First-principles data

When single indium adatom on suspended monolayer GaSe without defects (at the saddle point for penetration through the sheet) is calculated with r2SCAN+rVV10, the deformation energy of the sheet is 3.37 eV.
When one Sn atom on free-standing monolayer 1H-MoS2 with O in place of both S atoms of one column (at the transition state for passing through) is calculated with r2SCAN+rVV10, the deformation energy of the sheet is 7.44 eV.
When 1T-PtSe2 monolayer, free-standing, with adjacent upper-face and lower-face Se vacancies at minimum separation and one Cu atom (at the saddle point for penetration through the sheet) is calculated with r2SCAN+rVV10, the deformation energy of the sheet is 0.75 eV.
When one Sr atom on a free-standing trigonal-prismatic (1H) TaS2 monolayer lacking one S atom in the upper face and the S atom directly beneath it (at the saddle point for penetration through the sheet) is calculated with rev-vdW-DF2, the deformation energy of the sheet is 3.35 eV.